Mg₁₀Ag₁₂CdPb [C2/m, #12] by HSE12s (remark: doubtful: it includes the strain energy of another functional's geometry) → energy of mixing from Mg5Ag6Pb and Mg5Ag6Cd in the Immm structure 0.938 meV/atom